With r2SCAN on HSE06 geometries, we obtain for the (N_Si–Au_Si) defect complex in Si (charge -1, spin 1/2, about Cs symmetry, nucleus: Si with 3 Si at 2.31 to 2.34 Å and 1 Au at 2.36 Å, 2.36 Å from the atom with the most spin) a spin density integrated over the atom's Voronoi cell of 0.006 electrons.